With r²SCAN+U+rVV10, we obtain for C₃H₇MnNO₇ (P2₁2₁2₁) a mean spins with what they induce (Mn) of 5 μB. With r²SCAN+U shifted to the HSE06 gap, we obtain for NaCo₂Mo₂O₁₀H₃ (C2/m) a refractive index at long wavelengths of 1.98, an electronic permittivity of 3.92, a refractive index at 589 nm of 2.04, a birefringence at long wavelengths of 0.103, a birefringence at 589 nm of 0.114 and a Abbe number of 24. Calculations on Ba₂Pd₃InSn₄ (P4̄m2) with r²SCAN yield a volume of 25.5 Å³/atom. Calculations on K₂AuI (P2₁/m) with HSE yield a calculated least direct gap of 1.71 eV, a calculated band gap with spin-orbit coupling of 1.42 eV and a calculated least direct gap with spin-orbit coupling of 1.71 eV. With r²SCAN, we obtain for Zr₃Fe₈Al (P3m1) a log moment slope with log volume of 1.14 and a hydrostatic bulk modulus of 138 GPa. Calculations on Ho₂UN₄ (Pbam) with r²SCAN yield a nearest neighbours (U–N) of 2.06 Å and a nearest neighbours (Ho–N) of 2.30 Å. Calculations on Pt₃Se₄ (Fd3̄m) with r²SCAN yield an interband ε2 (0.5 eV) of 19, an interband ε2 (0.75 eV) of 13, an interband ε2 (1 eV) of 31, an interband ε2 (1.25 eV) of 31, an interband ε2 (1.5 eV) of 26 and an interband ε2 (2 eV) of 21. Calculations on NiInSe₂ (Cc) with r²SCAN (remark: metallic, and in good metals electrons carry most of the heat) yield a bulk over shear modulus of 3.29, a longitudinal sound speed of 3.78 km/s, a transverse sound speed of 1.76 km/s, a mean sound speed of 1.98 km/s, a Debye temperature of 204 K and a minimum lattice thermal conductivity of 0.49 W/(m K).